Simulation summary

Within PBE, YAlO3 [P63/mmc] (on the lattice of InAlO3) is found to have a conduction-band effective mass of 0.43 mₑ.

Within LDA, Zr2HfO6 [P-3m1] is found to have a conduction-band effective mass of 0.82 mₑ.

Within PBE, Ti3SrCa2O9 [Amm2] (-1.5% uniaxial strain along [100]) is found to have a conduction-band effective mass of 0.67 mₑ.

half-Heusler FeTaSb (+1% biaxial strain in the (001) plane) was studied in GLLB-SC (remark: doubtful), where its conduction-band effective mass equals 0.38 mₑ.

A 2D sheet of germanium monosulfide (GeS) (+1.2% biaxial strain in its plane) was studied in WC (remark: doubtful), where its conduction-band effective mass equals 0.19 mₑ.

Within r2SCAN, Y3ScO6 [R3] (+1% biaxial strain in the (10-10) plane) (remark: doubtful) is found to have a conduction-band effective mass of 0.75 mₑ.

Within r2SCAN, Si2GeO6 [C222] (-2% biaxial strain in the (010) plane) is found to have a conduction-band effective mass of 0.54 mₑ.

α-quartz SiO2 [P3221] (+3% uniaxial strain along [0001]) was studied in GLLB-SC, where its conduction-band effective mass equals 0.56 mₑ. Experiment gives SiO2 (amorphous) an electron mass of 0.5 m_e (film, tunnelling effective mass, thermally grown thin oxide, Fowler-Nordheim tunnelling).

Within PBEsol, ZrMnO3 [R-3] (+1.6% uniaxial strain along [1-100]) (remark: doubtful) is found to have a conduction-band effective mass of 2.35 mₑ.

Within rev-vdW-DF2, beta-tetraphosphorus pentasulfide (+1.5% uniaxial strain along [001], other dimensions held) (remark: doubtful) is found to have a conduction-band effective mass of 0.81 mₑ.

Within PBEsol, CdInGaSe4 [I-4] (-3% biaxial strain in the (110) plane) is found to have a conduction-band effective mass of 0.10 mₑ.

Within PBE, GeTeO4 [Cmmm] (at 10 GPa) is found to have a conduction-band effective mass of 0.85 mₑ.

Within PBEsol, B2TaNbO8 [I-4m2] (+2% uniaxial strain along [110], other dimensions held) (remark: doubtful: the result may have an error that comes from the set-up or the analysis) is found to have a conduction-band effective mass of 3.38 mₑ.

monoclinic zirconia [P2_1/c] (-1.5% biaxial strain in the (010) plane) was studied in PBE, where its conduction-band effective mass equals 1.28 mₑ.

Ti3SrBa2O9 [P4/mmm] (-1.5% uniaxial strain along [100]) was studied in r2SCAN, where its conduction-band effective mass equals 0.64 mₑ.

ordered NaCl0.5I0.5 [Amm2] was studied in PBE, where its conduction-band effective mass equals 0.36 mₑ.

cubic pyrochlore lead pyrotantalate was studied in mBJ, where its conduction-band effective mass equals 0.96 mₑ.

Within GLLB-SC, Ge8S3Se4Te [Pm] (+4.5% shear strain between [001] and [010]) is found to have a conduction-band effective mass of 0.26 mₑ.

ordered Sn0.1Si0.4Ge0.5 [I-4] (+2% uniaxial strain along [100], other dimensions held) was studied in r2SCAN (remark: doubtful), where its conduction-band effective mass equals 0.27 mₑ.

Ga3PAs2 [Cm] (-1.2% uniaxial strain along [001]) was studied in PBE, where its conduction-band effective mass equals 0.05 mₑ.

cubic barium titanate was studied in WC, where its conduction-band effective mass equals 0.56 mₑ. In the lab, BaTiO3 (P4mm) shows an electron mass of 6.5 m_e (n-type).

Within revPBE+D3, a sheet of SnSb2Te4 (+0.75% biaxial strain in its plane) is found to have a conduction-band effective mass of 0.11 mₑ.

ZnMgSi2O6 [R3] (on the lattice of MgZnGe2O6) was studied in PBE, where its conduction-band effective mass equals 0.31 mₑ.

Within revPBE+D3(BJ), GaB3N3P [Pmm2] is found to have a conduction-band effective mass of 0.64 mₑ.

Within PBEsol, ZnK6S4 [P6_3mc] (-1.5% uniaxial strain along [11-20]) is found to have a conduction-band effective mass of 0.35 mₑ.

Within r2SCAN, LiScSe2 [Imma] is found to have a conduction-band effective mass of 0.44 mₑ.

Within PBEsol+SOC, Mg4As2Te [P-6m2] is found to have a conduction-band effective mass of 0.11 mₑ.

Within PBE+D3(BJ), InGaS2 [P-6m2] is found to have a conduction-band effective mass of 0.16 mₑ.

Within WC, CdPb5Te6 [C2/m] (remark: doubtful: the gap is so narrow that the bands may be inverted) is found to have a conduction-band effective mass of 0.17 mₑ.

Within SCAN, zinc-blende GaAs [F-43m] is found to have a conduction-band effective mass of 0.04 mₑ. In the lab, it shows an electron mass of 0.068 m_e (Γ valley).

Ta3VSe10 [Amm2] was studied in PBE+U (remark: doubtful), where its conduction-band effective mass equals 1.41 mₑ.

lithium metasilicate (Li2SiO3) [Cmc2_1] (-2.4% biaxial strain in the (100) plane) was studied in PBE, where its conduction-band effective mass equals 0.57 mₑ.